First-principles data

- Ag3 Ba2 Ga5 in P$\bar{4}$m2: r2SCAN absorptive part of the interband relative permittivity at 3 eV 11, absorptive part of the interband relative permittivity at 5 eV 5.6
- Ga1 Ni2 Ta2 in Cmmm: r2SCAN absorptive part of the interband relative permittivity at 0.5 eV 57, absorptive part of the interband relative permittivity at 0.75 eV 38, absorptive part of the interband relative permittivity at 1 eV 30, absorptive part of the interband relative permittivity at 1.25 eV 30, absorptive part of the interband relative permittivity at 1.5 eV 27, absorptive part of the interband relative permittivity at 2 eV 23